Compound & Space group & Case & Theory & Lowest zone-center optical phonon frequency (negative if imaginary) [1/cm] \\
\hline
L10 NiFe & P4/mmm & +1.5% biaxial (110) strain at constant perpendicular cell length & vdW-DF2 & 159.4 \\
ordered GaP0.2As0.2Sb0.6 & R3m & uniaxial strain ∥ [11-20]: +1% & DFT-PBEsol & 34.48 \\